Simulation summary

Task: estimate the r2SCAN-D4/SMD//B3LYP-D4 result for the aqueous cleavage of the Si-O bond of SiH3-OSiH3 (a cluster model of hydrogen silsesquioxane) by HF2⁻ (3 further explicit waters, etchant at 1 mol/L, associative path) (remark: this method missed its lab check).
Answer: ΔG‡ at 25 °C (maximum rise in G from the reactants or any prior minimum) 56.2 kJ/mol and log10 k (Eyring, per bond, k in s⁻¹, 25 °C, 1 M etchant) 3.0

Task: estimate the r2SCAN meta-GGA result for migration of the fluorine interstitial in titanium nitride (Ti2N) (P42/mnm) (highest-lying saddle-point configuration for fluorine migration in the [001] direction, with 4 Ti and 4 N beside the migrating atom) (remark: rough, from a coarse k-mesh).
Answer: V_rel 4.7 Å3

Q: What does HSE06 hybrid DFT give for interstitial H near the interface of amorphous Al2O3 on β-Ga2O3(-201) (host a-Al2O3, depth from interface 2: 1.2 Å, bonded neighbors: 1 O at q = +1, 1 Ga at q = -1) (remark: one site in one model; this method missed its lab check)?
A: The thermodynamic transition level ε(+1/-1) relative to the β-Ga2O3 VBM is 4.04 eV, the transition level below conduction band of β-Ga2O3 (+1/-1) is 0.15 eV, the (+1/-1) charge transition level above the a-Al2O3 VBM is 3.33 eV and the EC − Et (+1/-1, a-Al2O3) is 2.11 eV.

Q: What does ωB97M-V//PBE0-D3(BJ) give for the gas-phase reaction CH3C(CH3)NCCH → CH3CNCCH + CH3 (remark: not checked against measurements)?
A: The enthalpy change for the reaction at 298 K is 394.5 kJ/mol.

Task: estimate the r2SCAN-D4//ωB97X-D3(BJ) result for gaseous ZrF2Cl⁻ (singlet, anion of: chlorodifluorozirconium).
Answer: electronic energy difference (triplet minus singlet) 0.17 eV

Task: estimate the r2SCAN+rVV10 result for wurtzite-phase AlN in which 12.5% of the cations are replaced by magnesium and 12.5% by zirconium, with the substituents filling entire cation columns along the polar axis (fully relaxed Al36Mg6Zr6N48 supercell).
Answer: (Z*11 + Z*22)/2 of N, mean, with axis 3 along c -2.65 e and mean transverse (Born) effective charge Z*T of N for displacement and polarization along c -2.82 e

Task: estimate the r2SCAN meta-GGA result for an O atom (bonded to 1 In, 1 Ga and 2 Zn; 3.54 Å from the defect) at an O vacancy holding one H (charge +1; as H on metal; the missing O was bonded to 2 In and 2 Zn; nearest metals Zn at 1.9 Å, In at 2.1 Å, In at 2.5 Å, Zn at 3.0 Å and Ga at 3.4 Å) in amorphous indium gallium zinc oxide with an atomic ratio of In:Ga:Zn = 1:1:2 (remark: such values missed their lab check; a learned potential made the glass; the sign means little, as η is near 1).
Answer: C_Q(¹⁷O) -3.43 MHz and asymmetry parameter η of the electric field gradient tensor 0.98

Q: What does r2SCAN meta-GGA give for an H atom (nearest O at 0.977 and 2.46 Å; its O has Ga at 1.91 Å (which has 4 O), Zn at 1.99 Å (4 O), Zn at 2.46 Å (5 O)) at interstitial H (charge 0; as a hydroxyl; nearest metals Ga at 2.4 Å, Zn at 2.5 Å, Ga at 2.6 Å, Zn at 2.7 Å and Zn at 2.8 Å) in amorphous GaZnO_x (Ga/Zn = 1/2) (remark: not checked against measurements; a learned potential made the glass; this form is never the stable one in HSE06)?
A: The ¹H isotropic hyperfine coupling constant is -8.3 MHz, the ¹H A-tensor principal value (smallest by absolute value) is 4.7 MHz, the middle eigenvalue of the ¹H hyperfine matrix (ordered by magnitude) is -11.0 MHz and the principal value of A(¹H) with the largest magnitude is -18.5 MHz.

Q: What does ωB97M-V//ωB97X-D3(BJ) give for the gas-phase dissociative ionization e⁻ + MnMe(CO)4 → Mn(CO)4⁺ + CH3 + 2 e⁻ (remark: not checked against measurements; far from the other functionals; a ground state's spin is unsure)?
A: The minimum energy thermochemically required for the reaction at 0 K is 8.80 eV.

Q: What does PBE0-D3(BJ)//ωB97X-D3(BJ) give for gaseous Mo(allyl)(CO)2⁺ (singlet, cation of: (allyl)dicarbonylmolybdenum)?
A: The electronic energy difference (triplet minus singlet) is 0.35 eV.

Task: estimate the scalar-relativistic CCSD(T) result for the isolated neutral Ne–Ca diatomic system (pair energy minus the sum of the isolated-atom energies, lowest state found) (remark: not checked against measurements).
Answer: pair potential V(r) at r = 0.4 Å 946.2 eV, pair potential V(r) at r = 0.45 Å 706.9 eV, pair potential V(r) at r = 0.5 Å 521.5 eV, pair potential V(r) at r = 0.6 Å 289.6 eV, pair potential V(r) at r = 0.7 Å 171.0 eV and pair potential V(r) at r = 0.8 Å 107.5 eV

Task: estimate the PBE0-D3(BJ)//ωB97X-D3(BJ) result for vapor-phase Mo(CO)5(PH3) splitting into neutral Mo(CO)5 and PH3 fragments (remark: not checked against measurements).
Answer: bond cleavage energy at 0 K 1.48 eV